Within r2SCAN+rVV10, the reaction GaEt3 → GaEt2* + Et* (dissociative adsorption) on adsorbate-free monoclinic HfO2(-111) (surface supercell of 1.31 nm²) is found to have a zero-point vibrational contribution to the activation energy out of the adsorbed precursor state of -0.02 eV, a zero-point vibrational energy (ZPVE) correction to the TS energy, relative to the separated reactants of -0.03 eV, a ZPE(adsorbed state before reaction) − ZPE(separated reactants) of -0.01 eV and a zero-point energy correction to the reaction energy from the separated reactants to the product of -0.02 eV.
A gain peak (mostly the antisymmetric deformation of CH3 bonded to C) in the infrared difference spectrum (after less before, reacting groups only, field normal to the surface, 20 cm-1 line width) of the step O-H* + Ru(EtCp)(dmpd) → O-Ru(dmpd)* + EtCpH (dmpd = 2,4-dimethylpentadienyl) on Q³ α-cristobalite SiO2(101) surface (4.9 SiOH nm⁻²) (simulation cell of 1.6 nm²) was studied in r2SCAN+rVV10 (remark: such values missed their lab check in r2SCAN+rVV10; the product may have lower forms), where its harm. freq. equals 1477 cm^-1.